First-principles data

At the MACE-MPA-0 (machine-learned potential) level, neutral Va(Si) (site 1 of 2) in SnGeSi2O8 (space group Imm2) (36-atom supercell, referenced to the pure elements) shows a formation energy of 12.93 eV.

At the GGA-PBE level, neutral Va(Si) (site 2 of 2) in SnSi2Ge3 (space group P3m1) (24-atom supercell, referenced to the pure elements) shows a formation energy of 1.95 eV.

According to GGA-PBEsol, a neutral As-on-Ti antisite in Cu4TiP2As2 (space group P4/mmm) (36-atom cell, from the pure elements) has a formation energy of 3.69 eV.

According to GGA-PBEsol, a neutral Mo vacancy in MoFe3 (space group P63/mmc) (24-atom cell, Mo-rich) has a formation energy of 3.63 eV.

According to PW91, neutral Va(Sb) (next to 4 Al) in GaAl2Sb3 (space group P3m1) (24-atom supercell, referenced to the pure elements) (remark: doubtful: it includes the strain energy of another functional's geometry) has a formation energy of 3.25 eV.

According to GGA-PBE, a neutral O vacancy (next to 1 Sb) in Na2LiSbO4 (space group P-6m2) (under -1% of biaxial strain in the (0001) plane (on the ordered crystal's own axes), 32-atom cell, from the pure elements) (remark: doubtful: it includes the strain energy of another functional's geometry) has a formation energy of 1.15 eV.

According to MS2, a neutral Al-on-Ni antisite in RuCoNiAl (space group F-43m) (32-atom cell, from the pure elements) (remark: doubtful: it includes the strain energy of another functional's geometry) has a formation energy of -1.68 eV.

According to r²SCAN, neutral Va(N) (next to 3 Al and 3 Sc) in Sc3Al2N5 (space group C2/m) (30-atom supercell, referenced to the pure elements) (remark: doubtful: it includes the strain energy of another functional's geometry) has a formation energy of 4.14 eV.